DFT results

According to B3LYP-D4/C-PCM, the third TS in the oxidation of the In-N linkage of In(OH)₂(H₂O)-NH₂ (cluster model of InN) by Br₂ in water (3 further explicit waters, etchant at 1 mol/L, multistep oxidation; at this point: In-Br forms and In-O breaks) has an In–N_LG distance (LG: leaving group) of 2.400 Å, an unsigned wavenumber of the imaginary mode of 44 cm⁻¹, a forming In–Br bond distance of 3.233 Å and an angle between the incoming and leaving groups at the reaction center of 68 °.